Calculated properties

## Ti3Ni (Pm-3n)
HSE06 results
density of electronic states g(E) within roughly 0.2 eV on either side of the Fermi level: 0.839 states/eV per atom

## chalcopyrite MgSiP2 (I-42d), -0.75% uniaxial strain along [001]
PBEsol results
calculated bandgap energy: 1.1 eV
experimental value: unstrained MgSiP2 (chalcopyrite, I-42d): band gap = 2.03 eV

## silicon monotelluride (Cmc21)
LAK results
remark: doubtful: it includes the strain energy of another functional's geometry
formation energy from the elements: 0.0 eV atom⁻¹

## Ti2AlAg (P4/mmm)
EAM (force field) results
cell volume per atom: 18 Å3/atom

## SrZnCuGe2 (I-4m2)
PBEsol results
remark: without LO-TO splitting
highest optical phonon frequency at Γ: 225 1/cm

## InBiO2 (P63/mmc), (11-20) biaxial strain, ε∥ = -3.6%, ε⊥ = 0
r2SCAN results
lowest zone-center optical phonon frequency (negative if imaginary): 18.73 1/cm

## Cd2MgBeS2Se2 (Pm)
WC results
electron effective mass: 0.17 mₑ

## Ti2Ga3N5 (Imm2)
PBEsol results
lowest zone-center optical phonon frequency (negative if imaginary): 106.2 1/cm

## BeCd4Se3Te2 (Imm2), at 1 gigapascals
DD-RSH-CAM results
calculated bandgap energy: 1.8 eV

## CaCuGa6 (P4/mmm)
MACE-MPA-0 (machine-learned potential) results
Hill shear modulus: 23.35 GPa
Hill-averaged Young's modulus: 61.35 GPa
c11: 81.41 GPa
c12: 32.72 GPa
c13: 42.78 GPa
c33: 100.0 GPa

## ordered Sc0.25Ga0.25Al0.5N (R3m), under biaxial strain of +0.75% in the (0001) plane
r2SCAN results
strain-induced change in total energy: 1.548 meV per atom
⟨σ∥⟩ (tension positive): 3.008 GPa

## IrBiP (P21/c)
PET-OMat-S (machine-learned potential) results
Debye temperature derived from elastic moduli: 296.2 K